Calculated properties

Formula & System & Method & Remark & Result \\
\hline
fluorinated monoclinic HfO2(001), with 7.6 bridging F per nm² & F atom (in C5HF6O2; bonded to C; F-C 1.32 Å; one of 2 alike) of reacted hexafluoroacetylacetone (enol) (split into C5HF6O2 (on Hf) and H (on O)), coverage 0.95 per nm² & PBEsol ΔSCF on r2SCAN+rVV10 geometries & not checked against measurements; one of several forms of this termination; the surface is metastable, as it has a lower form; other products may be lower & ΔEB(F 1s) vs. F bonded to C in gas-phase Hhfac, mean of 3 alike atoms -0.44 eV \\
bare anatase TiO2(101) & F atom (in C4F6; bonded to C, and to Ti of the surface; F-C 1.32 Å, F-surface Ti 2.55 Å) of reacted hexafluorobutadiene (rearranged), coverage 0.86 per nm² & r2SCAN ΔSCF on r2SCAN+rVV10 geometries & not checked against measurements; other products may be lower & core-level F 1s binding-energy shift relative to F bonded to C in gaseous C4F6, F-C 1.35 Å 0.64 eV; initial-state part of the F 1s shift (relative to F bonded to C in gaseous C4F6, F-C 1.35 Å) 1.93 eV; final-state (screening) part of the F 1s shift (relative to F bonded to C in gaseous C4F6, F-C 1.35 Å) -1.29 eV \\
clean m-ZrO2(-111) & F atom (in F4W; bonded to W, and to Zr of the surface; F-W 1.99 Å, F-surface Zr 2.26 Å) of the adsorbed product of the step WF5* → WF4* + F* (earlier: WF6 dissociates at its bond to F), adsorbed at a surface density of 0.75 × 10¹⁴ per cm² & HSE06 ΔSCF on r2SCAN+rVV10 geometries & not checked against measurements; the product may have lower forms & F 1s core-level shift (CLS) from the line of F bound to W in gas-phase WF6 -2.71 eV \\